* MgSb2Se4 in Fd-3m: r²SCAN+rVV10 formation energy from the elements -0.5 eV per atom
* orthorhombic barium hydride fluoride (BaHF) in Pnma: vdW-DF-cx formation energy from the elements -2.3 eV per atom
* trigonal Pb$_{2}$Nb$_{2}$C in P$\bar{3}$m1: r2SCAN formation energy from the elements -0.2 eV per atom
* monoclinic VCrO$_{5}$ in Cm: r²SCAN+U formation energy from the elements -2.0 eV per atom
* tetragonal Al$_{2}$Pt$_{2}$La in I4/mmm: r2SCAN formation energy from the elements -1.2 eV per atom
* orthorhombic RhLa$_{2}$Si in Amm2: r2SCAN formation energy from the elements -0.8 eV per atom
* rhombohedral AcKTe$_{2}$ in R$\bar{3}$m: r²SCAN+rVV10 formation energy from the elements -1.8 eV per atom
* rhombohedral SnCaSe$_{2}$ in R$\bar{3}$m: r2SCAN formation energy from the elements -1.3 eV per atom
* tetragonal Ta$_{4}$AsSe in P4mm: r2SCAN formation energy from the elements -0.5 eV per atom
* trigonal Mn$_{2}$BiO$_{6}$ in P$\bar{3}$1m: r²SCAN+U formation energy from the elements -1.7 eV per atom
* orthorhombic BaBr$_{2}$O$_{3}$ in Cmc2$_{1}$: r2SCAN formation energy from the elements -1.1 eV per atom
* Mo3P7 in Im-3m: r2SCAN formation energy from the elements -0.3 eV per atom